DFT results

Formula	Symmetry	System	Theory	Result	lab value
NaLiMn₃O₆	C2, No. 5	under uniaxial strain of +2% in the [100] direction	PBEsol	largest spin moment on one atom 3.515 μB; energy relative to the unstrained cell 1.396 meV/atom; uniaxial stress, positive in tension 2.405 GPa	-
pyrophanite (manganese titanate)	-	-	r2SCAN	largest spin moment on one atom 4.435 μB	ordered moment = 4.55 μB (trigonal, for Mn, 4.2 K)